We ran r2SCANh on cubic InN and found that its theoretical band gap is 0.5 eV. As measured, InN (F-43m) has a band gap of 0.61 eV (zincblende, direct).

We ran r2SCAN on HfZrO$_{4}$ [Pc] (-0.5% equibiaxial strain in (001)) and found that its static permittivity is 23. When Hf0.5Zr0.5O2 (alloy, mixed orthorhombic/tetragonal) is measured, the static permittivity is 61 (298 K, 10 nm ALD film, oxygen-deficient (0.1 s ozone dose), 1 kHz, zero bias, small-signal capacitance).

We ran PBEsol on Fe$_{6}$Co$_{3}$Si$_{2}$Ge [C2/m] (remark: doubtful: it relaxed to a cell whose proportions differ from the given one's by over 8%) and found that its energy of formation is -0.3 eV/atom.

We ran vdW-DF on Cs$_{3}$KLi$_{2}$P$_{2}$ [Pm] and found that its volume is 36 Å³/atom.

We ran HSE06 on PdSi$_{2}$P$_{3}$ [Imm2] and found that its density of states within about 0.2 eV of the Fermi level is 0.092 states/eV per atom.

When Sc2RhZn [P4/mmm] is calculated with r2SCAN, the density is 6.135 g/cm³, the mean distance to the nearest neighbour is 2.815 Å, the lattice constant a is 3.229 Å, the lattice constant c is 6.703 Å and the mean distance from the Rh site to its 8 nearest neighbours is 2.797 Å.

When LaScSe$_{2}$ [R$\bar{3}$m] (at the lattice parameters of YScSe$_{2}$) is calculated with PBEsol, the mean distance to the nearest neighbour is 2.715 Å and the mean distance from the La site to its 6 nearest neighbours is 2.906 Å.

When Ta4N3 [I4/mmm] (+2.4% uniaxial strain along [001]) is calculated with r2SCAN+SOC, the volume is 12 Å³/atom.

When Sr5Ca3N4Se [Cm] is calculated with PET-OMat-S (machine-learned potential), the volume is 26 Å³/atom.

When CsMgH$_{3}$ [R$\bar{3}$m] is calculated with DD-RSH-CAM, the theoretical band gap is 4.8 eV.

We ran PBEsol on Cu$_{2}$HfS$_{3}$ [P2$_{1}$/m] and found that its lowest optical phonon at the zone centre (negative if imaginary) is 54.60 cm⁻¹, its mean lattice thermal conductivity at 300 K is 1.566 W/(m K) and its mean lattice thermal conductivity at 300 K with a single isotope of each element is 1.570 W/(m K).

When In2NSb [R3m] is calculated with PBEsol (remark: doubtful), the density of states within about 0.2 eV of the Fermi level is 0.368 states/eV per atom, the mean Fermi velocity is 5.274 10⁵ m/s, the Drude plasma energy (along c) is 3.154 eV and the resistivity times mean free path, ρλ (along c) is 27.01 10⁻¹⁶ Ω m².

We ran PET-OMat-S (machine-learned potential) on ZrZnGa$_{2}$ [P4/mmm] and found that its energy of formation is -0.5 eV/atom.

We ran HSE06 on Pt$_{5}$InAl$_{4}$ [P4/mmm] and found that its volume is 15 Å³/atom.

We ran LDA on CsScS2 [P63/mmc] and found that its lowest optical phonon at the zone centre (negative if imaginary) is 54.88 cm⁻¹.

When ScSI [R$\bar{3}$m] is calculated with DD-RSH-CAM, the theoretical band gap is 3.1 eV.